First-principles data

Q: What does PBEsol on HSE06 geometries give for a vacancy (VSi) in elemental silicon-I (charge +1, spin 1/2, about D2d symmetry, nucleus: Si with 4 Si at 2.34 to 2.39 Å, 2.35 Å from the atom with the most spin, mean of 8 alike) (remark: the ground state is unsure; may not be the lowest state of this charge; not fully relaxed; not the lowest state that a search found; the isotropic part lacks core polarization)?
A: The isotropic hyperfine interaction with the ²⁹Si nucleus is -6.00 MHz and the anisotropic ²⁹Si hyperfine constant b (A∥ = a + 2b) is -2.42 MHz.

Q: What does PBEsol on HSE06 geometries give for P on Si's site next to interstitial N in 4H-SiC [P63mc] (4H polytype, charge +1, spin 1/2, on the quasi-cubic site of Si, about C1 symmetry, nucleus: Si with 4 C at 1.82 to 1.89 Å, 1.82 Å from the atom with the most spin) (remark: the isotropic part lacks core polarization)?
A: The isotropic hyperfine interaction with the ²⁹Si nucleus is 23.0 MHz and the anisotropic ²⁹Si hyperfine constant b (A∥ = a + 2b) is 0.76 MHz.

Q: What does DD-PBE0 on HSE06 geometries give for an As-for-Si substitution (AsSi) in beta-trisilicon tetranitride (charge -2, spin 1/2, about C1 symmetry, nucleus: Si with 4 N at 1.70 to 1.75 Å, 2.7 Å from the atom with the most spin) (remark: this charge is never the stable one; the isotropic part lacks core polarization)?
A: The isotropic hyperfine interaction with the ²⁹Si nucleus is -13.7 MHz and the anisotropic ²⁹Si hyperfine constant b (A∥ = a + 2b) is -1.38 MHz.